optB86b-vdW predicts that orthorhombic tin telluride in Pnma has a ΔEf of -0.27 eV/atom. Experiment gives SnTe (cubic, Fm-3m) a formation enthalpy of -61.1 kJ/mol.
r2SCAN meta-GGA gives orthorhombic ScGa in Cmcm (remark: the magnetic order is undecided) a highest magnetic moment on any atom of 0.09 μ_B, a spontaneous magnetization of 0.05 T, a spin polarization ratio at the Fermi energy (absolute value) of 23 % and a min(E_non-FM) − EFM of 1 meV per magnetic atom.
r2SCAN+rVV10 with the gap of HSE06, with independent particles predicts that rhombohedral thallium bismuth selenide in R-3m has an optical constant k of the film at 193 nm of 1.42 and a thin-film refractive index (n) at λ = 193 nm of 0.75.
r2SCAN meta-GGA predicts that the (11-20) surface of SrErAl3SiO3N4 in P63mc has an E_surf of 1.85 J m⁻².
r2SCAN+rVV10 predicts that orthorhombic BaNiGe in Pnma has a calculated electronic band gap of 0.00 eV.
r2SCAN meta-GGA predicts that the tetragonal Zr2Cu (103) surface in I4/mmm has an E_vac − EF of 3.89 eV.
r2SCAN meta-GGA predicts that Ba3Ca2Si2N6 in C2/c has a largest principal value of the r2SCAN BTE lattice thermal conductivity tensor at 300 K of 2.89 W m⁻¹ K⁻¹.
r2SCAN meta-GGA gives the cubic Hg3BeTe4 (310) surface in P-43m (remark: perhaps lowered by a distortion) an E_surf of 0.21 J m⁻².
r2SCAN meta-GGA predicts that the (112) surface of Ag3Cd2 in C2/m has an E_surf of 0.81 J m⁻².
r2SCAN+rVV10 predicts that orthorhombic TlAsO2 in Pbcm has a total magnetic moment per atom of 0.00 μB per atom.
DD-RSH-CAM with spin-orbit coupling gives monoclinic Ba2S3 in P21/c a calculated electronic band gap of 3.84 eV.
r2SCAN meta-GGA gives hexagonal AuSb in P63/mmc a Fermi velocity (RMS average) of 11.97 10⁵ m/s, a ħω_p,a of 7.78 eV, an ωp,b of 7.78 eV and an intraband plasma frequency for c-axis polarisation of 8.41 eV.
r2SCANh gives chalcopyrite BeSiP2 a calculated electronic band gap of 1.93 eV.
r2SCAN+rVV10 predicts that rhombohedral SnP2Se3S3 in R3 has an a-axis lattice thermal conductivity at 300 K (r2SCAN, phonon BTE) of 4.37 W m⁻¹ K⁻¹, a phonon thermal conductivity along b at 300 K from r²SCAN Boltzmann transport calculations of 4.37 W m⁻¹ K⁻¹, a lattice contribution to the c-axis thermal conductivity at 300 K from Boltzmann transport theory at the r2SCAN level of 1.21 W m⁻¹ K⁻¹, a phonon mean free path at which the normalized cumulative κL reaches 0.5 (BTE with r2SCAN, T = 300 K) of 71.0 nm, a direction-averaged phonon thermal conductivity of the isotopically pure crystal at 300 K from the Boltzmann transport equation with r2SCAN of 3.37 W m⁻¹ K⁻¹ and a four-phonon contribution to the total scattering rate of heat-carrying phonons at 300 K (BTE, r2SCAN) of 8.4 %.
r2SCAN meta-GGA predicts that TiNbAlC in P-3m1 has a line resistivity at 8 nm linewidth and 300 K (square cross-section, r2SCAN with any spin-orbit coupling correction) of 26.3 uOhm cm, a τ_Drude (300 K, r2SCAN, SOC-corrected where applicable) of 23.4 fs, a r2SCAN Ziman electron-phonon resistivity at 77 K, SOC-corrected where applicable of 1.60 uOhm cm, a r2SCAN plasma energy including any spin-orbit correction of 3.23 eV, a phonon-limited (1/ρ)(dρ/dT) at T = 300 K of 0.436 % per K and a maximum-to-minimum directional resistivity ratio from r2SCAN with any spin-orbit coupling correction of 7.92.
r2SCAN+rVV10 predicts that the orthorhombic nitrous oxide (100) surface in Pnma has an E_surf of 0.10 J m⁻².
r2SCAN meta-GGA gives Cr5SiB2 in I4/mcm a total magnetic moment per atom of 0.00 μB per atom.
r2SCAN meta-GGA gives the monoclinic Y2ZrO5 (100) surface in C2/c an E_surf of 1.49 J m⁻².
r2SCAN meta-GGA predicts that rhombohedral Ni2CuSi4 in R-3m has a density of 5.28 g/cm³, an energy above the convex hull of competing phases of 30 meV per atom, an E_coh of 4.83 eV/atom and a N(EF) of 0.24 per eV per atom.
r2SCAN meta-GGA gives rhombohedral In4C3 in R-3m a bulk modulus B0 of 107 GPa.
r2SCAN meta-GGA gives cubic scandium monotelluride in Fm-3m a signed spin polarisation of the current (majority +, minority −) of 0.00 %, a minimum plasma energy ħω_p over all directions of 5.11 eV, a largest plasma energy ħω_p along any direction of 5.11 eV, a ρ0λ of 11.3 10⁻¹⁶ Ω m², a ρ0λ along the optimal transport axis of 11.3 10⁻¹⁶ Ω m² and a ρλ figure of merit along the least favorable axis of 11.3 10⁻¹⁶ Ω m².
r2SCAN meta-GGA predicts that orthorhombic NaPtGaO4 in Imma has an ε_elec from r2SCAN of 4.46.
r2SCAN+rVV10 gives orthorhombic LiSi2N3 in Cmc21 a modulus of rigidity of 132 GPa and an elastic modulus (E) of 314 GPa.
DFT (PBEsol) gives orthorhombic Mg6GaGe2 in Immm a ΔEf of -0.20 eV/atom.